Si adatom layer on Si-terminated TaSi2(10-12), supercell area of 1.53 nm² by optB88-vdW//rev-vdW-DF2 (remark: not checked against measurements; the surface itself rearranges; at best metastable in rev-vdW-DF2) -> mean formation energy per adsorbate (15.7 per nm², against SiH4(g) and H2(g)) 0.03 eV
(101) surface of α-cristobalite SiO2 with a single-silanol density of 4.9 nm⁻², F atom (in F4HOW; bonded to W; one of 4 alike) of the adsorbed product of the step O-WF5* + H2O → O-WF4(OH)* + HF (earlier: WF6 binds at O-H and loses F as HF), coverage = 0.61/nm2 by HSE06 ΔSCF on r2SCAN+rVV10 geometries (remark: not checked against measurements; the product may have lower forms; less sure, as electrons probably drifted into a level that the hole pulls down) -> core-level F 1s binding-energy shift (relative to F bonded to W in gaseous WF6) -2.09 eV
Mo(110) slab with a p(2×1) array of O adatoms in threefold-coordinated hollows (½ monolayer), C atom (in C8H10O2Ru; bonded to O and Ru, and to 3 Mo of the surface) of reacted tricarbonyl(2,3-dimethylbutadiene)ruthenium (split into C8H10O2Ru (on Mo and O) and CO (on Mo)), coverage = 0.89/nm2 by RPBE ΔSCF on r2SCAN+rVV10 geometries (remark: not checked against measurements; other products may be lower) -> core-level C 1s binding-energy shift (relative to C bonded to O and Ru in gaseous Ru(dmbd)(CO)3, after adding the adsorbate-free surface's work function) -2.81 eV
isolated N⁰–Tl⁰ atom pair, lowest electronic state found, unrestricted calculation by scalar-relativistic r2SCAN -> net number of unpaired spins (0.2 Å apart) 0.00, net number of unpaired spins (0.25 Å apart) 0.00, net number of unpaired spins (0.3 Å apart) 0.00, net number of unpaired spins (0.35 Å apart) 0.00, net number of unpaired spins (0.4 Å apart) 0.00, net number of unpaired spins (0.45 Å apart) 0.00